When TiCl4 adsorption on clean Ia-3 In2O3(111) (coverage 0.56 per nm², reacted: split into TiCl3 (on In and O) and Cl (on In), 1 Ti-Cl bond opened) is calculated with RPBE-D3//r2SCAN+rVV10 (remark: not checked against measurements; other products may be lower), the reactive chemisorption energy, gas-phase reference (negative = exothermic) is -2.42 eV.
When the reaction O-H* + InMe3 → O-InMe2* + CH4 (first ligand exchange) on α-cristobalite SiO2(101) with 4.9 single silanols per nm² (1.63 nm² cell) is calculated with HSE06-D3(BJ)//r2SCAN+rVV10 (remark: not checked against measurements), the ΔE_ads before reaction (negative if bound) is -0.90 eV, the reaction energy ΔE, separated reactants → separated products is -1.81 eV, the energy of the adsorbed products relative to the separated reactants, before desorption is -1.98 eV and the energy needed to release the adsorbed product into the gas phase is 0.17 eV.
When the reaction B-N + H2O → B-OH + H-N of one molecule with one B-N bond in amorphous SiBCN with 8% H (modelled as Si28B24N54C8H10) (at one 1.51 Å bond picked as typical, with the attacked B bonded to 2 N and 1 C, and the leaving N to 1 B and 2 Si at angles of 124° and 140° to the bond, with the molecule beside it, before it reacts) is calculated with r2SCAN+rVV10 (remark: the glass is a bond-switching model), the Bader charge on the attacked B atom is 2.16 e, the Bader charge of the leaving nitrogen is -2.26 e, the Bader charge of the oxygen from the molecule is -1.26 e and the Bader charge on the transferred H atom is 0.61 e.
When P substituting for Au at the unstable stacking fault for 1/6[11-2] slip on (111) in Au (space group #225) is calculated with r2SCAN (remark: not checked against measurements; a lower structure may be missing), the E_seg at the site nearest the fault plane, negative for binding is -0.095 eV and the Δγ per 1% of sites (dilute random solution estimate) is -4.5 mJ/m².
When the Σ33 (554)[1-10] symmetric tilt grain boundary in bcc Nb is calculated with r2SCAN (remark: this method missed its lab check), the grain boundary energy (γgb) is 1.257 J m⁻² and the area-normalized excess volume is 0.10 Å.
We ran transition-state theory on PBE0-D3(BJ) on the gas-phase reaction Si(NMe2)3(NiPr2) → SiH(NMe2)3 + iPrN=CMe2 (remark: not checked against measurements) and found that its log10(k∞/s⁻¹) at 200 °C is -20.8, its log10(k∞/s⁻¹) at 300 °C is -14.9 and its log10(k∞/s⁻¹) at 400 °C is -10.8.
When the surface reaction CHCHC_ads → CCHC_ads + H_ads on Rh(111) with 4.0 × 10¹⁴ cm⁻² of preadsorbed N (surface cell area 1.01 nm²) is calculated with optB88-vdW//rev-vdW-DF2 (remark: not checked against measurements), the ΔE of reaction with adsorbates at infinite separation is 0.60 eV.
We ran RPBE + harmonic transition-state theory on rescaled r2SCAN geometries and vibrations on H hopping between interstitial positions in nickel silicide Ni2Si (space group #62) (tunneling neglected, along the fastest direction [010]) (remark: not checked against measurements; reaching this path from the most stable site may cost more) and found that its log10 of the diffusion coefficient in m²/s at 100 °C is -11.2, its log10 of the diffusion coefficient in m²/s at 400 °C is -8.9, its log10 of the diffusion coefficient in m²/s at 800 °C is -7.9, its activation energy for diffusion from the Arrhenius slope at 400 °C is 0.38 eV and its common logarithm of the diffusion frequency factor D₀ in m²/s at 400 °C is -6.1.
We ran harmonic transition-state theory on r2SCAN+rVV10//rev-vdW-DF2 on the reaction RuF* → Ru* + F* on Ru(0001) precovered with 9.8 NH per nm² (surface cell area 1.02 nm²) (remark: the same calculation in rev-vdW-DF2 missed its lab check on clean surfaces' barriers; the layer rearranges into a higher form than its reference, and a lower one may exist; the barrier may be too high, as the path starts above the reactants' lowest state) and found that its log10 of the site-normalized backward rate constant in s⁻¹ at unit coverages, 300 °C is 7.0.
When an In atom (bonded to 5 O and 1 H; to 5 O without the defect; 1.94 Å from the defect) at interstitial H (charge -1; as H on metal; nearest metals Zn at 1.6 Å, In at 1.9 Å, Zn at 2.4 Å, Zn at 2.7 Å and In at 2.8 Å) in In-Zn-O in the amorphous phase (In:Zn at. ratio 1:1) is calculated with LAK on r2SCAN geometries (remark: such values missed their lab check, which had only other elements; a learned potential made the glass; usually not the lowest form at this charge), the QCC C_Q for In-115 is 96 MHz.
When the reaction [CH3S]* + Hf(NMe2)4 → NMe2* + [CH3S]Hf(NMe2)3 (Hf(NMe2)4 = tetrakis(dimethylamido)hafnium) at a full inhibitor layer of methanethiol (bound by MeSH → CH3S* + ½ H2; 6.1 per nm²) on pristine Cu(111) (1.48 nm² supercell) is calculated with r2SCAN+rVV10 (remark: not checked against measurements; a lower path may exist; an unconfirmed saddle), the apparent activation energy relative to the separated reactants is 1.50 eV and the reaction barrier from the adsorbed state is 2.17 eV.
When the reaction [Sb(OH)(H2O)4]²⁺ ⇌ [Sb(OH)2(H2O)2]⁺ + H2O + H⁺ in aqueous solution is calculated with r2SCAN-D4/SMD//B3LYP-D4 with no outer waters and a literature proton hydration energy (remark: the same calculation in ωB97M-V/SMD missed its lab check; the method's mean absolute error on like measurements is 4.0 log units), the pK_a at 25 °C is -8.0.